First-principles data

When the (10-1) surface of HfTi2O6 (C2/m) is calculated with r²SCAN, the ionization energy is 7.22 eV.

When the (100) surface of Y2MgSe4 (Fd-3m) is calculated with r²SCAN+rVV10, the ionization energy is 5.81 eV.

When the (100) surface of CuMnO2 (C2/m) is calculated with r²SCAN+U+rVV10, the ionization energy is 5.58 eV.

We ran r²SCAN+rVV10 on the (001) surface of TlHP2O7 (P21/c) and found that its ionization energy is 8.12 eV.

We ran r²SCAN on ReCaN$_{3}$ (110) (No. 15) and found that its ionization energy is 5.38 eV.

We ran r²SCAN on NbTaAg$_{2}$O$_{6}$ (110) (No. 123) and found that its ionization energy is 6.46 eV.

When Hg$_{2}$Mg$_{3}$Se$_{5}$ (30-1) (No. 5) is calculated with r²SCAN+rVV10, the ionization energy is 6.10 eV.

We ran r²SCAN+rVV10 on Ga$_{4}$CdSb$_{4}$S (11-20) (No. 160) and found that its ionization energy is 4.95 eV.

When the (10-1) surface of LaBi3Te6 (P21/m) is calculated with r²SCAN, the ionization energy is 4.45 eV.

We ran r²SCAN on NbTiSbO$_{6}$ (001) (No. 2) and found that its ionization energy is 6.17 eV.

We ran r²SCAN+rVV10 on In$_{3}$AgSb$_{2}$Te$_{2}$ (001) (No. 115) and found that its ionization energy is 5.39 eV.

When the (10-10) surface of 2H-AuAlO2 (P63/mmc) is calculated with r²SCAN, the ionization energy is 4.78 eV.